{"formula": "Nb₄MnPt₅", "sg": "No. 123", "xc": "r2SCAN", "nearest neighbours (Mn–Pt) [Å]": 2.74, "nearest neighbours (Nb–Nb) [Å]": 2.81, "nearest neighbours (Pt–Pt) [Å]": 2.81}
{"formula": "Rb₃LaPm₂S₆", "sg": "No. 12", "xc": "r²SCAN+rVV10", "nearest neighbours (Pm–S) [Å]": 2.85, "nearest neighbours (La–S) [Å]": 2.90, "nearest neighbours (Rb–S) [Å]": 3.31}
{"formula": "MoCrNi₂", "sg": "No. 123", "xc": "r2SCAN", "nearest neighbours (Mo–Cr) [Å]": 2.54, "nearest neighbours (Ni–Ni) [Å]": 2.54}
{"formula": "RbTlCl₂F₂", "sg": "No. 63", "xc": "r²SCAN+rVV10", "nearest neighbours (Tl–F) [Å]": 2.25, "nearest neighbours (Tl–Cl) [Å]": 2.43, "nearest neighbours (Rb–F) [Å]": 2.90}
{"formula": "C10H10N6O", "sg": "C2/c", "xc": "r²SCAN+rVV10", "nearest neighbours (H–O) [Å]": 0.98, "nearest neighbours (C–H) [Å]": 1.08, "nearest neighbours (C–N) [Å]": 1.31, "nearest neighbours (C–C) [Å]": 1.39}
{"formula": "K4V2O3(SO4)4", "sg": "P-1", "xc": "r2SCAN", "nearest neighbours (S–O) [Å]": 1.44, "nearest neighbours (V–O) [Å]": 1.57, "nearest neighbours (K–O) [Å]": 2.72}
{"formula": "K₃CePr₂Se₆", "sg": "No. 12", "xc": "r²SCAN+rVV10", "nearest neighbours (Ce–Se) [Å]": 2.99, "nearest neighbours (Pr–Se) [Å]": 3.00, "nearest neighbours (K–Se) [Å]": 3.31}
{"formula": "AgVS₂", "sg": "No. 12", "xc": "r2SCAN", "nearest neighbours (Ag–S) [Å]": 2.37, "nearest neighbours (V–S) [Å]": 2.40}